Computed values

We ran r²SCAN+rVV10 on NH₂-functionalized reconstructed α-cristobalite SiO₂(101) after adsorbing 4.9 HF per square nanometre (1.63 nm² cell) (remark: the surface is metastable, as it has a lower form) and found that its Bader charge state (average net charge) of newly added H attached to 1 N is 0.43 e and its mean H-N bond length for added hydrogen bonded to 1 N is 1.028 Å. When Os replacing Ti in rutile (O₂Ti) (net spin 1 μB at charge -1 and 0 μB at charge -2) is calculated with HISS (remark: the spin is unsure; a lower electronic state was found; depends on the cell's size; the host also self-traps holes; such values missed their lab check), the vertical PL energy, valence band hole captured by the defect at q = -2 is 3.22 eV. We ran r²SCAN+rVV10 on one H atom on free-standing monolayer H-phase MoS₂ with a single S → O substitution in the upper S layer (remark: barely checked against measurements) and found that its BE at the most stable site (vs. gas-phase atom, positive if bound) is 1.35 eV, its energy relative to ½ H₂, at its deepest site is 0.98 eV and its energy relative to an adatom on the pristine sheet, at its deepest site is -0.59 eV. When a dangling bond of Si3≡C• type near the SiO₂ interface with both polar faces of 4H-SiC (model 2) (0.8 Å into the 4H-SiC from interface 2, the C face, (000-1), of 4H-SiC against SiO2, total charge 0, reaction: C• + H2 → C-H + H) is calculated with r²SCAN (remark: one path at one site in one model; only H's modes are counted; the same calculation in HSE06 missed its lab check), the zero-point energy of the transition state minus that of the reactant state, with hydrogen is -0.111 eV, the zero-point energy contribution to the forward reaction barrier for deuterium is -0.079 eV, the zero-point energy correction to the reverse barrier for hydrogen is -0.083 eV, the ΔZPE‡_rev (D) is -0.058 eV, the ΔE_ZPE (reaction, H) is -0.029 eV and the ΔE_ZPE (reaction, D) is -0.020 eV. We ran LAK on r²SCAN geometries on heavily chlorine-doped InAs (F-43m, 1.1×10²¹ dopant atoms/cm³ on 6.25% of the arsenic sites) (periodic array of neutral dopants, at the undoped r2SCAN+rVV10 lattice, site symmetry mm2, no spin-orbit coupling) (remark: not checked against measurements; the host is distorted throughout the cell; one dopant per cell can't show mixed charge states) and found that its ratio of free-carrier concentration in the host bands to dopant concentration is 0.00. We ran r²SCAN on a Ga atom (neighbours O at 1.84, 1.85 and 1.87 Å; H at 1.62 Å; nearest metal Zn at 2.95 Å; 1.62 Å from the defect) at an O vacancy holding two H (charge 0; as two H on metals; the missing O was bonded to 2 Ga and 1 Zn; nearest metals Ga at 1.8 Å, Zn at 2.0 Å, Ga at 2.8 Å, Zn at 3.2 Å and Zn at 3.3 Å) in amorphous Ga-Zn mixed oxide with a molar Ga-to-Zn ratio of 1:5 (remark: such values missed their lab check; a learned potential made the glass; includes a lasting rearrangement of the glass) and found that its ⁷¹Ga QCC (C_Q) is -6.7 MHz and its asymmetry parameter of the nuclear quadrupole interaction is 0.63. We ran GGA-PBEsol on the band of the scissor of NH2 bonded to Hf and N (mixed with the scissor of NH2 bonded to Hf and Si; one mode per cell) at the reacting site after the step N-HfCl3* + N2H4 → N-HfCl2(NHNH2)* + HCl (earlier: HfCl4 binds at N-H and loses Cl as HCl) on β-Si₃N₄(0001) covered with NH₂ (6.0 nm⁻²) and NH (6.0 nm⁻²) (1.5 nm² cell) (remark: not checked against measurements; the product may have lower forms) and found that its out-of-plane IR intensity per cell is 5.4 km/mol. We ran r²SCAN molecular dynamics on one impact of a neutral 25 eV Ar atom on fluorinated monoclinic HfO2(-111), with 18.3 F per nm², after adding 3.1 HF per nm² (incident along the normal, on a line that passes 1.60 Å from F 2.5 Å below the top and 0.76 Å from F 3.6 Å below the top, slab at 0 K, depths below the host's highest atom, negative above it) (remark: the total energy wasn't well conserved; one trajectory, not a mean) and found that its change in potential energy ΔU at t = 1.2 fs is -0.02 eV, its change in potential energy ΔU at t = 7.1 fs is 0.00 eV, its change in potential energy ΔU at t = 13 fs is 0.10 eV, its change in potential energy ΔU at t = 18.9 fs is 0.23 eV, its change in potential energy ΔU at t = 24.9 fs is 0.25 eV and its change in potential energy ΔU at t = 30.8 fs is 0.53 eV.